Mo2Se3Te [Pm], sheet, 1 layer by r2SCAN+D3(BJ) -> mean distance to the nearest neighbour 2.567 Å, height between the outermost atoms 3.704 Å, lattice constant a 3.310 Å, lattice constant b 6.079 Å
PbSnS2 [P-3m1], (10-10) surface, 8.3 Å film by r2SCAN -> mean distance to the nearest neighbour 2.659 Å, distance between the film's outermost nuclei 6.903 Å, shortest distance between two atoms 2.559 Å
NbWMo2 [Immm], (010) surface, 9.0 Å film by r2SCAN -> mean distance to the nearest neighbour 2.697 Å, distance between the film's outermost nuclei 6.817 Å, shortest distance between two atoms 2.662 Å
(1 1 1)-oriented Ag2Pd6B surface [Fm-3m], 9.3 Å thick film by r2SCAN -> mean distance to the nearest neighbour 2.237 Å, distance between the film's outermost nuclei 7.035 Å, shortest distance between two atoms 2.057 Å
(1 0 0)-oriented Zn5Au2Co surface [I4/mmm], 9.8 Å thick film by r2SCAN -> mean distance to the nearest neighbour 2.531 Å, distance between the film's outermost nuclei 8.350 Å, shortest distance between two atoms 2.387 Å
(11-20)-oriented Sn6Cu3AuCo2 surface [P312], 3.5 Å thick film by r2SCAN -> mean distance to the nearest neighbour 2.552 Å, distance between the film's outermost nuclei 3.482 Å, shortest distance between two atoms 2.492 Å
(11-20)-oriented SrBaSbI surface [R3m], 7.3 Å thick film by HSE06 -> mean distance to the nearest neighbour 3.276 Å, distance between the film's outermost nuclei 5.054 Å, shortest distance between two atoms 3.157 Å
(1 0 0)-oriented LaBS3 surface [P21/m], 10.0 Å thick film by HSE06 -> mean distance to the nearest neighbour 2.017 Å, distance between the film's outermost nuclei 8.495 Å, shortest distance between two atoms 1.790 Å
Lu2CAt2 [P-3m1], sheet, 2 layers by HSE06+D3 -> mean distance to the nearest neighbour 2.775 Å, height between the outermost atoms 17.69 Å, mean spacing of the layers 10.74 Å
BaPd4B [Pnma], (001) surface, 6.0 Å film by r2SCAN -> mean distance to the nearest neighbour 2.283 Å, distance between the film's outermost nuclei 5.316 Å, shortest distance between two atoms 2.046 Å
(1 0 0)-oriented MnBiO3 surface [Pnma], 8.4 Å thick film by r2SCAN -> mean distance to the nearest neighbour 1.986 Å, distance between the film's outermost nuclei 7.503 Å, shortest distance between two atoms 1.825 Å
(1 1 0)-oriented La5Mg4Ca surface [P4/mmm], 5.6 Å thick film by r2SCAN -> mean distance to the nearest neighbour 3.339 Å, distance between the film's outermost nuclei 3.862 Å, shortest distance between two atoms 3.270 Å
(0 0 1)-oriented Ga2AuBa surface [Cmcm], 14.4 Å thick film by r2SCAN -> mean distance to the nearest neighbour 2.803 Å, distance between the film's outermost nuclei 12.92 Å, shortest distance between two atoms 2.532 Å
(1 0 0)-oriented AuCuCs2Cl2Br4 surface [I4/mmm], 11.2 Å thick film by HSE06 -> mean distance to the nearest neighbour 2.620 Å, distance between the film's outermost nuclei 11.27 Å, shortest distance between two atoms 2.127 Å
(10-11)-oriented Al2CuAg2 surface [R-3m], 4.9 Å thick film by r2SCAN -> mean distance to the nearest neighbour 2.506 Å, distance between the film's outermost nuclei 3.898 Å, shortest distance between two atoms 2.458 Å
Sc2ZrGa2 [P4/mbm], (101) surface, 12.3 Å film by r2SCAN -> mean distance to the nearest neighbour 2.764 Å, distance between the film's outermost nuclei 11.70 Å, shortest distance between two atoms 2.601 Å
(1 0 0)-oriented SnLa4Se3 surface [I4/mmm], 6.1 Å thick film by r2SCAN -> mean distance to the nearest neighbour 3.050 Å, distance between the film's outermost nuclei 3.668 Å, shortest distance between two atoms 3.006 Å
Ba2MgS2I2 [I4/mmm], (100) surface, 7.4 Å film by HSE06 -> mean distance to the nearest neighbour 2.911 Å, distance between the film's outermost nuclei 5.289 Å, shortest distance between two atoms 2.416 Å
NbPdTe2 [P21/c], sheet, 2 layers by r2SCAN+D3(BJ) -> mean distance to the nearest neighbour 2.689 Å, height between the outermost atoms 12.10 Å, mean spacing of the layers 7.313 Å
(1 1 0)-oriented PdPtFe3Mn surface [Pmm2], 8.5 Å thick film by r2SCAN -> mean distance to the nearest neighbour 2.574 Å, distance between the film's outermost nuclei 7.037 Å, shortest distance between two atoms 2.513 Å
(1 0 0)-oriented CaC2-type BaO2 surface, 9.4 Å thick film by HSE06 -> mean distance to the nearest neighbour 1.865 Å, distance between the film's outermost nuclei 7.456 Å, shortest distance between two atoms 1.464 Å
(11-20)-oriented PdIr2Cr surface [R-3m], 5.4 Å thick film by r2SCAN -> mean distance to the nearest neighbour 2.445 Å, distance between the film's outermost nuclei 4.279 Å, shortest distance between two atoms 2.241 Å
(0 0 1)-oriented Al3NiY surface [Pnma], 5.3 Å thick film by r2SCAN -> mean distance to the nearest neighbour 2.464 Å, distance between the film's outermost nuclei 4.583 Å, shortest distance between two atoms 2.295 Å
(1 1 0)-oriented InCu2Hf surface [Fm-3m], 8.9 Å thick film by r2SCAN -> mean distance to the nearest neighbour 2.705 Å, distance between the film's outermost nuclei 7.120 Å, shortest distance between two atoms 2.663 Å
(10-10)-oriented CoMn5 surface [P-62m], 11.1 Å thick film by PBEsol (remark: doubtful) -> mean distance to the nearest neighbour 2.381 Å, distance between the film's outermost nuclei 10.02 Å, shortest distance between two atoms 2.354 Å
BaAu2SnSb [I-4m2], (100) surface, 9.4 Å film by r2SCAN -> mean distance to the nearest neighbour 2.901 Å, distance between the film's outermost nuclei 7.185 Å, shortest distance between two atoms 2.737 Å
(11-20)-oriented In2CaGe2 surface [P-3m1], 4.4 Å thick film by r2SCAN -> mean distance to the nearest neighbour 2.794 Å, distance between the film's outermost nuclei 2.703 Å, shortest distance between two atoms 2.736 Å
(0 0 1)-oriented BeRbI3 surface [C2/m], 12.0 Å thick film by HSE06 -> mean distance to the nearest neighbour 2.661 Å, distance between the film's outermost nuclei 9.242 Å, shortest distance between two atoms 2.359 Å
(1 0 0)-oriented Sn2Ga2In3 surface [C2/m], 15.3 Å thick film by r2SCAN -> mean distance to the nearest neighbour 2.931 Å, distance between the film's outermost nuclei 14.11 Å, shortest distance between two atoms 2.656 Å
(0 1 0)-oriented Sb3Te2Se2 surface [C2/m], 10.7 Å thick film by r2SCAN -> mean distance to the nearest neighbour 2.723 Å, distance between the film's outermost nuclei 8.582 Å, shortest distance between two atoms 2.543 Å
(0 1 0)-oriented Sn2VBaF8 surface [P-1], 5.5 Å thick film by r2SCAN -> mean distance to the nearest neighbour 2.096 Å, distance between the film's outermost nuclei 3.753 Å, shortest distance between two atoms 1.988 Å
(1 1 0)-oriented AlNiMoTa surface [F-43m], 8.7 Å thick film by r2SCAN -> mean distance to the nearest neighbour 2.567 Å, distance between the film's outermost nuclei 6.717 Å, shortest distance between two atoms 2.491 Å